Simulation summary

r2SCAN+rVV10 predicts that hexagonal dysprosium indate (remark: 4f moments left out) has a net magnetic moment μ of 0.00 μB/atom.
r2SCAN gives TaW₂ (P6₃/mmc) a net magnetic moment μ of 0.00 μB/atom.
r2SCAN gives monoclinic lutetium sesquioxide (C2/m) a net magnetic moment μ of 0.00 μB/atom.
r2SCAN gives Pm₆CdIn₅ (Immm) (remark: 4f moments left out) a net magnetic moment μ of 0.00 μB/atom.
r2SCAN predicts that PrPdGa₃ (I-4m2) (remark: 4f moments left out) has a net magnetic moment μ of 0.00 μB/atom.
r2SCAN predicts that Ba2Ti2O5 (P4/mmm) has a net magnetic moment μ of 0.00 μB/atom.
r2SCANh gives ZnSc₂O₄ spinel a net magnetic moment μ of 0.00 μB/atom.
r2SCAN+rVV10 predicts that YAB (YAl3(BO3)4) (R32) has a net magnetic moment μ of 0.00 μB/atom.